{"compound": "FeIr4Ga3", "space_group": "P4/mmm", "method": "DFT-r2SCAN", "total DOS at the Fermi energy calculated with SOC [per eV per atom]": 0.39}
{"compound": "Ac2NiMnO6", "space_group": "C2/m", "method": "r2SCAN+U", "magnitude of C_Q(Mn) [MHz]": 0.673, "max. NQR freq. (Mn) [MHz]": 0.193, "electric field gradient (EFG) V_zz at actinium nuclei [×10²¹ V/m²]": -3.57, "η_Q(Ac)": 1}
{"compound": "KPbRhCl6", "space_group": "P-31c", "method": "r2SCAN+rVV10", "electric field gradient (EFG) V_zz at rhodium nuclei [×10²¹ V/m²]": 0.69, "η_Q(Rh)": 0.00, "electric field gradient (EFG) V_zz at chlorine nuclei [×10²¹ V/m²]": 17.0, "η_Q(Cl)": 0.49, "magnitude of C_Q(Cl) [MHz]": 33.6, "max. NQR freq. (Cl) [MHz]": 17.5}
{"compound": "Li6AtBr5", "space_group": "C2/m", "method": "DFT-r2SCAN", "hole effective mass along a direction 2° from [101] [mₑ]": 0.43, "effective hole mass m_h parallel to [10−1] [mₑ]": 2.4, "m_h* along b [mₑ]": 5.1}